[r2SCAN] MgZr3Ti2 (P4/mmm): absorptive part of the interband relative permittivity at 3 eV = 13, absorptive part of the interband relative permittivity at 5 eV = 7.0
[r2SCAN+U] Ba₂CeCo₂O₆ (C2/m): volume per atom = 16 A^3/atom